Calculated properties

bare TiN(100) versus amorphous SiO2 with 4.1 OH per nm², initial uptake of bis(tert-butylimido)bis(dimethylamido)molybdenum after the inhibitor (dimethylamino)trimethylsilane (100 Pa; a layer with a one-molecule gap in each cell wherever it stays), precursor at 10 Pa by transition-state theory on optB88-vdW//r²SCAN+rVV10 (no better than guessing on published processes) (remark: r2SCAN+rVV10 missed its lab check on sticking probabilities; first steps on ideal surfaces, not a film's selectivity; one patch of a glass that a learned potential made; the slab has a lower form; this approach missed its lab check on selectivity; uptake on SiO2 is rough; uptake on TiN(100) may be too high) → log10(rate on TiN(100) / rate on SiO2) at 150 °C 0.0, log10(rate on TiN(100) / rate on SiO2) at 250 °C 0.8